DFT results

Ti4ZnGeC2 (space group P-6m2) by PET-OMat-S (machine-learned potential) → bulk modulus 132 GPa
α-cesium tin bromide, -2% uniaxial strain along [110] by PBE → lowest optical phonon at the zone centre (negative if imaginary) -34.17 cm⁻¹
monoclinic ordered Sn₀.₅Si₀.₅O₂ (space group Pc), +2% biaxial strain in the (001) plane, other dimensions held by TPSS → energy relative to the unstrained cell 3.055 meV/atom, mean in-plane stress, positive in tension 1.751 GPa
trigonal AlGa₂As₃ (space group P3m1), on the lattice of Ga2AlP3 by GW (G0W0 from LDA) → calculated smallest direct gap 2.374 eV
rhombohedral ordered Cd₀.₂Zn₀.₈Se (space group R3m) by LAK → electron effective mass 0.15 m_e
Fe2PtNi9 (space group P4/mmm), +3% biaxial strain in the (001) plane, other dimensions held by PBE → density of states within about 0.4 eV of the Fermi level 1.097 states/eV per atom, spin polarisation near the Fermi level -55.26 %, largest spin moment on one atom 2.892 μB
orthorhombic silicon carbide (SiC) (space group Pmma) by RPBE → density of states within about 0.2 eV of the Fermi level 0.203 states/eV per atom, mean Fermi velocity 7.897 10⁵ m/s
hexagonal boron phosphide (BP) (space group P6̄m2) by rev-vdW-DF2 → shear modulus (Hill average) 46.66 GPa, Young's modulus (Hill average) 114.8 GPa, elastic constant C11 404.0 GPa, elastic constant C12 111.4 GPa, elastic constant C13 -0.96 GPa [lab value: BP (F-43m): shear modulus = 136 GPa, Young's modulus = 324 GPa]
tetragonal ordered Mg₀.₈Cd₀.₂O (space group I4/m) by PBE (remark: doubtful) → hole mass (harmonic mean over directions) 1.671 m_e
monoclinic ordered Sc₀.₄Ga₀.₂Al₀.₄N (space group C2/m) by PBE → calculated smallest direct gap 1.615 eV
bcc iron (space group Im3̄m) by PBE (remark: doubtful) → elastic Debye temperature 441.6 K [lab value: Debye temperature = 460 K (α, calorimetric, specific heat)]
rutile magnesium fluoride by PBE+U → electron effective mass 0.53 m_e
monoclinic Al₂YInN₄ (space group Cm) by PET-OMAD-S (machine-learned potential) → lowest optical phonon at the zone centre (negative if imaginary) 103.2 cm⁻¹
SrAl2Se4 (space group Cccm) by CHGNet 0.3.0 (machine-learned potential) → volume 27.3 Å³/atom
NbSSe, 2D form by GFN1-xTB (tight binding) (remark: without LO-TO splitting) → highest zone-center phonon 327 cm-1
antimony (Sb), 2D form by SevenNet-l3i5 (machine-learned potential) → mean in-plane Young's modulus of the sheet 20.92 N/m, highest zone-centre vibration of the computed cell 144.2 cm⁻¹
hexagonal FeCo (space group P6̄m2), -1% biaxial strain in the (0001) plane by r2SCAN → magnetic moment 2.31 μB/atom [lab value: unstrained FeCo (CuZn type, Pm-3m): saturation moment per atom = 2.35 μB (0 K, ordered state)]
rhombohedral Al₅PtNi (space group R3m) by PET-OMat-S (machine-learned potential) (remark: without LO-TO splitting) → highest zone-center phonon 339 cm-1
rhombohedral Ni₃La (space group R3̄m), +1% biaxial strain in the (0001) plane, other dimensions held by PBEsol → mean distance to the nearest neighbour 2.564 Å, shortest distance from La to its first shell of neighbours 2.881 Å, longest distance from La to its first shell of neighbours 3.406 Å
tetragonal MnTiCd₂O₆ (space group P4/mmm) by revPBE → largest spin moment on one atom 2.632 μB
ordered W₀.₅Mo₀.₅Te₂, 2D form, -1.2% biaxial strain in its plane by PBEsol → ionization potential 4.81 eV
rhombohedral ordered W₀.₈Mo₀.₂ (space group R3̄m) by PBEsol → calculated band gap 0.00 eV
monoclinic NbTaO₅ (space group P2/m) by r2SCAN → volume 12.4 Å³/atom
trigonal ordered Si₀.₂₅Ge₀.₇₅ (space group P3m1), +1.5% biaxial strain in the (0001) plane by GFN1-xTB (tight binding) → calculated band gap 0.24 eV
orthorhombic Sn₂Pb₂N₃F₃ (space group Pmmm) by HSE06 → calculated smallest direct gap 0.723 eV
tetragonal NaTlI₂ (space group P4/mmm) by PBE → volume 37.0 Å³/atom
tetragonal MoZrTe₈ (space group P422) by PBE → volume 30.3 Å³/atom
monoclinic Mn₂NbP₁₂ (space group C2/c) by PBE → lattice constant a 16.11 Å, lattice constant b 5.790 Å, lattice constant c 10.69 Å, β of the conventional cell 115.7 °
orthorhombic ordered In₀.₅Al₀.₅P₀.₅As₀.₅ (space group Pmm2), +3% shear strain between [100] and [001] by PBEsol+D3(BJ) → electron effective mass 0.29 m_e
orthorhombic Sn₂Au₃Pd₃ (space group Pmm2) by PBEsol → density of states within about 0.2 eV of the Fermi level 0.399 states/eV per atom
monoclinic ScYSi₂O₇ (space group C2), -2% biaxial strain in the (001) plane by PBE → energy relative to the unstrained cell 7.225 meV/atom, mean in-plane stress, positive in tension -4.525 GPa
Co2TiO4 (space group Imma) by PBE+U → volume 11.0 Å³/atom